Calculated properties

[r2SCAN] LaMgSn₆ (P4/mmm): Im ε_inter at ħω = 3 eV = 12, Im ε_inter at ħω = 5 eV = 4.3
[r2SCAN] Rh₃Zn₂Si₂ (R-3m): Im ε_inter at ħω = 3 eV = 7.4, Im ε_inter at ħω = 5 eV = 8.2
[r2SCAN] LaIn2 (P6/mmm): Im ε_inter at ħω = 3 eV = 13, Im ε_inter at ħω = 5 eV = 8.9
[r2SCAN] Sc₃Zr₂TiN₆ (C2/m): Im ε_inter at ħω = 3 eV = 2.6, Im ε_inter at ħω = 5 eV = 5.9
[r2SCAN+rVV10] Ca2LaYTe4 (P2/m): Im ε_inter at ħω = 0.5 eV = 0.96, Im ε_inter at ħω = 0.75 eV = 6.5, Im ε_inter at ħω = 1 eV = 3.4, Im ε_inter at ħω = 1.25 eV = 1.7, Im ε_inter at ħω = 1.5 eV = 1.7, Im ε_inter at ħω = 2 eV = 1.8
[r2SCAN] Sr₃Pd₈Au (R-3m): Im ε_inter at ħω = 3 eV = 9.5, Im ε_inter at ħω = 5 eV = 4.7
[r2SCAN] LiScTl2 (P4/mmm): Im ε_inter at ħω = 3 eV = 13, Im ε_inter at ħω = 5 eV = 3.4
[r2SCAN] Sr₂Al₃Si (Pmm2): Im ε_inter at ħω = 0.5 eV = 11, Im ε_inter at ħω = 0.75 eV = 8.8, Im ε_inter at ħω = 1 eV = 9.9, Im ε_inter at ħω = 1.25 eV = 7.9, Im ε_inter at ħω = 1.5 eV = 11, Im ε_inter at ħω = 2 eV = 19
[r2SCAN] Ti₃W₃B₄ (Amm2): Im ε_inter at ħω = 3 eV = 16, Im ε_inter at ħω = 5 eV = 12
[r2SCAN] Y₂Zn₅Ge (Cmcm): Im ε_inter at ħω = 3 eV = 17, Im ε_inter at ħω = 5 eV = 8.5
[r2SCAN] BiRh₃O₆ (Cmmm): Im ε_inter at ħω = 3 eV = 9.8, Im ε_inter at ħω = 5 eV = 6.7
[r2SCAN] Ag₃HfF₈ (Pm-3m): Im ε_inter at ħω = 0.5 eV = 2.3, Im ε_inter at ħω = 0.75 eV = 0.60, Im ε_inter at ħω = 1 eV = 0.03, Im ε_inter at ħω = 1.25 eV = 0.13, Im ε_inter at ħω = 1.5 eV = 0.05, Im ε_inter at ħω = 2 eV = 0.00
[r2SCAN] Mg₈Rh₂Ag (Cmmm): Im ε_inter at ħω = 0.5 eV = 87, Im ε_inter at ħω = 0.75 eV = 56, Im ε_inter at ħω = 1 eV = 31, Im ε_inter at ħω = 1.25 eV = 20, Im ε_inter at ħω = 1.5 eV = 16, Im ε_inter at ħω = 2 eV = 15
[r2SCAN] HfMnPt₆ (P4/mmm): Im ε_inter at ħω = 3 eV = 25, Im ε_inter at ħω = 5 eV = 8.7
[r2SCAN] MgIn₂ (Cmcm): Im ε_inter at ħω = 3 eV = 3.6, Im ε_inter at ħω = 5 eV = 0.86
[r2SCAN] La₃Au₄Ge₄ (Immm): Im ε_inter at ħω = 0.5 eV = 53, Im ε_inter at ħω = 0.75 eV = 35, Im ε_inter at ħω = 1 eV = 26, Im ε_inter at ħω = 1.25 eV = 25, Im ε_inter at ħω = 1.5 eV = 17, Im ε_inter at ħω = 2 eV = 17